## AuInGa4 (No. 12)
DFT (r2SCAN) results
unscreened plasma frequency: 6.79 eV
root mean square (RMS) electron velocity on the Fermi surface: 9.71 ×10⁵ m/s
product of electrical resistivity ρ and carrier mean free path λ: 11.1 ×10⁻¹⁶ Ω m²
smallest principal plasma frequency: 5.46 eV
maximum plasma frequency: 7.74 eV
ρλ along the most favorable axis: 8.94 ×10⁻¹⁶ Ω m²

## LaNiPdSi2 (No. 119)
DFT (r2SCAN) results
unscreened plasma frequency: 4.81 eV
root mean square (RMS) electron velocity on the Fermi surface: 4.90 ×10⁵ m/s
product of electrical resistivity ρ and carrier mean free path λ: 11.5 ×10⁻¹⁶ Ω m²
smallest principal plasma frequency: 4.30 eV
maximum plasma frequency: 5.68 eV
ρλ along the most favorable axis: 8.92 ×10⁻¹⁶ Ω m²